First-principles data

compound & space group & system & theory & result \\
\hline
(100) strontium selenite surface & P2$_1$/m & d$_{slab}$ = 16.9 Å & DFT-r2SCAN & surface energy σ 0.67 J m-2 \\
V$_3$Ta$_2$Hf$_2$C$_7$ & R$\bar{3}$m & - & DFT-PBEsol & formation energy from the elements -0.65 eV per atom \\
(001) lacunar spinel GaV$_4$Se$_8$ surface & F$\bar{4}$3m & d$_{slab}$ = 10.0 Å & DFT-PBEsol & mean density of states in a window of roughly ±0.2 eV centred on E$_F$ 0.399 states/eV per atom; spin polarisation near the Fermi level 19.23 %; largest atomic spin magnetic moment 1.306 μB \\
CoGeO3 & C2/c & (001) surface, 4.9 Å film & DFT-PBEsol & surface energy σ 0.96 J m-2 \\
Al$_7$P$_4$As$_3$ & P1 & - & DFT-HSE06 & calculated largest energy gap near the Fermi level 2.167 eV; calculated HOMO-LUMO energy gap ΔE$_{HL}$ 2.167 eV \\
SnNi$_5$ & Cmmm & - & MACE-MPA-0 (machine-learned potential) & lowest Γ-point phonon frequency excluding acoustic modes (imaginary reported as negative) 121.8 1/cm \\
CdSbO$_2$F & P2$_1$/m & sheet, thickness of 2 layers & r2SCAN+D3(BJ) & ionization potential 6.44 eV \\
PdCa$_3$Ba & I4mm & neutral $\mathrm{V_{Ca}}$ (5-fold site), relative to the pure elements, supercell of 25 atoms & WC & ΔE$_f$ 0.83 eV \\